Computed values

low-density non-crystalline InGaZnO4 (mass density 5.24 g/cm³), O atom (bonded to 2 Ga and 1 Zn; 3.52 Å from the defect) at interstitial H (charge -1; as H on metal; nearest metals In at 1.8 Å, In at 1.9 Å, Zn at 2.6 Å, Ga at 2.8 Å and In at 3.4 Å)
functional: r2SCAN
remark: such values missed their lab check; a learned potential made the glass; usually not the lowest form at this charge; includes a lasting rearrangement of the glass
electric quadrupole coupling constant C_Q of the O-17 nucleus: 5.12 MHz
electric-field-gradient (EFG) asymmetry η: 0.63